Simulation summary

| Compound | Case | Functional | Remark | Result |
|---|---|---|---|---|
| InAs (F-43m) with Hg on 1.56% of the In sites (2.8×10²⁰ cm⁻³) | periodic array of neutral dopants, at the undoped r2SCAN+rVV10 lattice, no spin-orbit coupling | TASK on r²SCAN geometries | not checked against measurements | band velocity at EF normalised to the undoped value after correction for band folding by the dopant array 0.95; spectral weight retained by the unfolded band at EF 87 %; Hg contribution to the band at the Fermi level 3.4 %; pre-doping band weight on the replaced atom at EF 0.4 % |
| diffusion of the interstitial H along the coincidence interface of NiAl(110) with two sheets of graphene | matched at 9:20 surface cells, rotated by 30°, graphene strained by 0.8% and -1.2% | rev-vdW-DF2 | the same calculation in r2SCAN missed its lab check; an idealized interface | barrier height for diffusive migration along [001] 0.24 eV; barrier height for diffusive migration along [1-10] 0.77 eV; minimum migration barrier over directions, relative to the bulk value -0.27 eV; migration barrier in the easiest direction minus the bulk's, plus the segregation energy -1.35 eV |